Simulation summary

Compound & Symmetry & System & Method & Remark & Result \\
\hline
ligand-exchange pathway from SiF$_2$(CH$_2$CH$_3$)$_2$ + Zn(C$_2$H$_5$)$_2$ to SiF(CH$_2$CH$_3$)$_3$ + Zn(C$_2$H$_5$)F in the gas phase & - & - & r2SCAN-D4//ωB97X-D3(BJ) & not checked against measurements & ΔH‡(298 K) relative to separated reactants on the singlet surface 99.1 kJ mol⁻¹ \\
solid Ru(C11H19Si)2 (C11H19Si has SMILES CC1(C)C=C[C-]([Si](C)(C)C)C=C1) & - & molecular crystal, space group P21/c, 8 formula units per primitive cell, hypothetical packing copied from the Fe analogue & rev-vdW-DF2 & - & D$_{calc}$ 1.311 g/cc; unique-axis length 11.162 angstrom \\
bare, unpassivated ($\bar{1}$11) surface of the monoclinic polymorph of ZrO$_2$ & - & Si atom (bonded to O and 3 C) of intact adsorbed SiMe3(OMe), coverage 0.75 per nm² & HSE06 ΔSCF on r2SCAN+rVV10 geometries & not checked against measurements; at best metastable, as a reacted form is lower & core-level Si 2p3/2 binding-energy shift (relative to Si bonded to O and 3 C in gaseous SiMe3(OMe)) 0.37 eV \\
α-cristobalite SiO$_2$(101) surface with 4.9 single silanol groups per nm² & - & band of the bend of OH bonded to Si (mixed with the Si-O stretch of OH bonded to Si; one mode per cell) at the reacting site after the step O-MoCl4* + N2H4 → O-MoCl3(NHNH2)* + HCl (earlier: MoCl5 binds at O-H and loses Cl as HCl), 1.6 nm² cell & r2SCAN+rVV10 & not checked against measurements; the product may have lower forms & IR intensity per cell from the dynamic dipole normal to the surface 26 km/mol \\
beta-Ga2O3 & C2/m & interstitial Fe, charge +3, 5 unpaired electrons & r²SCAN & - & Fe–O distance (5th to 6th nearest O atoms) 2.30 angstrom; k$_{stretch}$(Fe–O) for the 5th–6th nearest O -0.6 eV/Å² \\
clean Pd(111) surface after uptake of 7.6 Br atoms/nm² & - & 0.79 nm² cell & r2SCAN+rVV10 & a rebuilt layer, which a real surface needn't reach; from a provisional projection; its electronic state is in doubt; r2SCAN+rVV10's magnetism here may be an artefact & mean ICOHP per Br–Pd bond, added Br with 3 Pd neighbours -1.43 eV; mean Br-Pd bond order (ICOBI) for added Br bonded to 3 Pd 0.24 \\
ordered Mg$_{0.5}$Zn$_{0.5}$Se & P$\bar{4}$m2, #115 & substitutional Ti impurity at the Mg site (TiMg), an ordered alloy & r2SCAN+rVV10 & the spin is unsure & number of singly occupied orbitals in the +2 charge state 0.0; number of singly occupied orbitals in the +1 charge state 1; number of singly occupied orbitals in the 0 charge state 2; on-site magnetic moment of Ti in the +1 charge state, integrated over the PAW sphere 0.92 Bohr magnetons; on-site magnetic moment of Ti in the 0 charge state, integrated over the PAW sphere 1.62 Bohr magnetons \\
shorted MIM capacitor with a wurtzite Ga$_{0.67}$Sc$_{0.33}$N(0001) dielectric and Ir(111) electrodes & - & 8 cation planes thick, ordered alloy with zigzag chains of the rarer cation, fcc Ir strained to fit the film, abrupt single-domain model, at the interface that the polarization points toward & r2SCAN+rVV10 & not checked against measurements & out-of-plane separation Δz between the film's outermost cations and the electrode's terminating plane 2.47 angstrom; buckling of the first electrode layer 0.12 angstrom; areal charge density σ of the nearer electrode half from Bader analysis -3.24 e/nm²; average net charge on the film's outermost nitrogen atoms from Bader analysis -1.63 e; z(outermost N) − z(outermost cations) in the film (z pointing outward) -0.56 angstrom \\
a Si dangling bond (backed by two Si and one O) with added S near the interface of HfO2 on Si(001) & - & 0.5 Å into the Si from interface 1, the upper (001) face of Si against HfO2 & HISS & one site in one model; the site was built around H, so may be tight; a lower structure may be missing; the passivant also bonds to other atoms; not checked against measurements & energy required to remove the S atom to a free neutral atom at fixed defect charge 0 3.73 eV; energy required to remove the S atom to a free neutral atom at fixed defect charge -1 4.78 eV; binding energy referenced to a single S atom in vacuum (Fermi level midway between the Si VBM and CBM, positive for exothermic binding) 4.12 eV; E$_b$ vs. free S atom (E$_F$ = E$_C$ of Si, positive if bound) 4.78 eV \\
YAG (yttrium aluminium garnet) & Ia$\bar{3}$d, #230 & substitutional Ir impurity at the Al site (IrAl), on the 16a site with 6 O neighbours at a mean 1.92 Å & HSE06 & - & nearest-neighbour Ir–O distance, charge state 0 2.05 angstrom; Ir off-site displacement, q = 0 0.00 angstrom; nearest-neighbour Ir–O distance, charge state -1 2.09 angstrom; Ir off-site displacement, q = -1 0.00 angstrom; nearest-neighbour Ir–O distance, charge state -2 2.05 angstrom; Ir off-site displacement, q = -2 0.33 angstrom \\
amorphous In-Ga-Zn oxide (In:Ga:Zn = 5:1:6) & - & O atom (bonded to 1 In and 2 Zn; 3.97 Å from the defect) at interstitial H (charge +1; as a hydroxyl; nearest metals In at 2.4 Å, Zn at 2.5 Å, In at 2.6 Å, In at 2.7 Å and In at 3.0 Å) & HSE06 on r2SCAN geometries & such values missed their lab check; a learned potential made the glass & ¹⁷O quadrupole coupling C_Q (eQV_zz/h) -3.37 MHz \\
(0001)-oriented hexagonal La$_2$O$_3$ with a hydroxylated surface (OH coverage: 10.0 nm⁻²) & - & band of the Hf-Cl stretch of Cl bonded to Hf (one mode per cell) at the reacting site after the step O-H* + O-HfCl3* → (O)2HfCl2* + HCl (earlier: HfCl4 binds at O-H and loses Cl as HCl), 1.2 nm² cell & rev-vdW-DF2 & one of several forms of this termination; the product may have lower forms & d$_{avg}$ of the bonds involved in the stretching mode 2.427 angstrom \\
AlH* → Al* + H* on RuAl(110) (Al/Ru termination) & - & - & rev-vdW-DF2 & this method puts whole depositions too far uphill & reaction energy with each species adsorbed separately -0.24 eV \\
Ga substituting for Si near the SiO$_2$/Al$_{0.25}$Ga$_{0.75}$N interfaces on both polar faces & - & 1.8 Å into the amorphous SiO2 from interface 1, the metal face, (0001), of Al0.25Ga0.75N against SiO2, at a site bonded to 4 O & TASK & one site in one model; shallow levels aren't counted & energetically favoured charge state with E$_F$ at the top of the Al$_{0.25}$Ga$_{0.75}$N valence band 0.00 e; thermodynamically stable charge state at E$_F$ = E$_{CBM}$ in Al$_{0.25}$Ga$_{0.75}$N -1 e \\
β-trisilicon tetranitride & P6$_3$/m, #176 & complex of a H interstitial defect and a substitutional Ge impurity at the Si site (H$_\text{i}$–Ge$_\text{Si}$), net spin 1 μB at charge -2 and 0 μB at charge -3, in a metastable form at charge -2 & HISS & it has rearranged away from the named sites; one charge is never the lowest (negative U); the pair isn't bound at some charges; such values missed their lab check & vertical optical transition energy for electron ionization at q = -3 3.00 eV; classical (Franck-Condon) emission energy for radiative hole capture at charge -3 3.63 eV \\
sinoite (disilicon dinitride oxide) & - & substitutional P impurity at the Si site (PSi), net spin 0 μB at charge +1 and 1 μB at charge 0 & r²SCAN & one charge is never the lowest (negative U); such energies were too low in their lab check & vertical optical transition energy for electron ionization at q = 0 3.76 eV; classical (Franck-Condon) emission energy for radiative hole capture at charge 0 1.87 eV \\